Simulation summary

3R-copper aluminum dioxide
functional: DFT-r2SCAN
theoretical band gap E_g: 2.28 eV

tetragonal perovskite barium metatitanate, (100)-plane biaxial strain: +0.8%
functional: DFT-PBEsol
lattice constant c: 4.077 Å
density: 6.055 g/cm3
mean NN distance: 2.082 Å
min. Ba–1NN distance: 2.774 Å
longest Ba bond length in the first coordination shell: 2.921 Å
ε_zz (z normal to the (100) plane): -0.529 %
experiment: unstrained BaTiO3 (P4mm): density = 6.017 g/cm³ (theoretical (fully dense) density); unstrained BaTiO3 (tetragonal perovskite, P4mm): a = 3.992, c = 4.036 Å (298 K)

ordered In2S1.5Te1.5 (Cm), (100)-plane biaxial strain: -1%
functional: MACE-MPA-0+D3(BJ) (machine-learned potential)
average volume per atom: 26.2 Å³/atom

GeSi3C3Sn (Cm), +1% biaxial (100) strain at constant perpendicular cell length
functional: PET-OMat-S (machine-learned potential)
strain energy per atom: 3.016 meV/atom
half-trace of the in-plane stress tensor (compression negative): 3.337 GPa

cubic sodium tetraselenoantimonate, (001)-plane biaxial strain: -1%
functional: MACE-MPA-0 (machine-learned potential)
strain energy per atom: 0.630 meV/atom
half-trace of the in-plane stress tensor (compression negative): -0.369 GPa

Sr3Ti2SnO9 (P4/mmm), (001)-plane biaxial strain: +4.5%
functional: DFT-r2SCAN
effective mass of electrons: 0.75 m0

PtNiGeSi (P21), +3% biaxial strain in the (100) plane
functional: DFT-PBEsol
longest Ge bond length in the first coordination shell: 3.023 Å
ε_zz (z normal to the (100) plane): -3.568 %

Ba3SrZr2Nb2O12 (I4mm), +1% uniaxial strain along [001], other dimensions held
functional: DFT-PBEsol
mean NN distance: 2.216 Å
min. Ba–1NN distance: 2.899 Å
longest Ba bond length in the first coordination shell: 2.989 Å